Calculations on VW3Cr2B4 in Amm2 with r2SCAN yield a theoretical E_g (with SOC) of 0.00 eV. Calculations on CaMgPt2Al in I-4m2 with r2SCAN yield a theoretical E_g (with SOC) of 0.00 eV. With r2SCAN, we obtain for Ga3 Hf2 Ru1 in #194 a theoretical E_g (with SOC) of 0.00 eV. With HSE06, we obtain for Bi4 La1 Sc1 Y2 in #10 a theoretical E_g (with SOC) of 0.00 eV. Calculations on CuTeSe in Pnma with HSE06 yield a theoretical E_g (with SOC) of 0.00 eV. Experimentally, CuTeSe (phase not stated) has a band gap of 0 eV (a metal, no gap). With HSE06, we obtain for Ag1 Sb1 Sr1 in #189 a theoretical E_g (with SOC) of 0.07 eV. Calculations on La2Rh4AgSb3 in P-4m2 with r2SCAN yield a theoretical E_g (with SOC) of 0.00 eV. With r2SCAN, we obtain for NiSbAs in Pmn21 a theoretical E_g (with SOC) of 0.00 eV. Calculations on Au1 Ge2 Pd1 in #164 with r2SCAN yield a theoretical E_g (with SOC) of 0.00 eV. With HSE06, we obtain for Pd1 Pt4 S8 in #166 a theoretical E_g (with SOC) of 0.00 eV. Calculations on As2 Po4 Sn1 in #166 with HSE06 yield a theoretical E_g (with SOC) of 0.00 eV. With HSE06, we obtain for Sr2La4Sn3O2 in I4/mmm a theoretical E_g (with SOC) of 0.00 eV.